Computed values

When the aqueous reaction in which ethaneperoxoic acid oxidizes Si(OH)₂F-H at its Si–H bond (3 further explicit waters, etchant at 1 mol/L, multistep oxidation) is calculated with ωB97M-V/SMD//B3LYP-D4 (remark: this method missed its lab check; the change with temperature is unreliable; probably too high, as this functional overestimates saddles with a long O-O bond), the Gibbs energy barrier at 80 °C (largest rise from the reactants or any minimum reached first) is 106.1 kJ/mol and the log10 of the Eyring rate per bond in s⁻¹ (80 °C, 1 mol/L of etchant) is -2.8.
We ran ωB97X-D3(BJ) on an intermediate of the gas-phase reaction CoCp(CO)2 + Si(CH3)(OSiH3)3 → Co(CH3)(CO)2 + Si(OSiH3)3(cyclo[CHCHCHCHCH]) (singlet, whose only reacting bonds are the old Co-C and the new Co-C; second reactant: a molecular model of a methyl; surface modeled: a low-k organosilicate) and found that its Co-C distance (bond that the reaction breaks) is 2.05 Å, its Co-C Mayer bond order (bond that the reaction breaks) is 1.23, its Si-C distance (bond that the reaction breaks) is 2.66 Å, its Si-C Mayer bond order (bond that the reaction breaks) is 0.13, its Co-C distance (bond that the reaction forms) is 2.00 Å and its Co-C Mayer bond order (bond that the reaction forms) is 0.90.
When gaseous SiH2F2 (name: difluorosilane) is calculated with binary-encounter-Bethe (BEB) theory on Hartree-Fock orbitals with an ωB97M-V threshold (remark: not checked against measurements), the electron energy at the peak of the ionization cross section is 98 eV.
When the ionizing collision of an electron with a free CBrI molecule producing CI + Br⁺ + 2e is calculated with PBE0-D3(BJ)//ωB97X-D3(BJ), the thermochemical threshold energy at 0 K is 14.53 eV.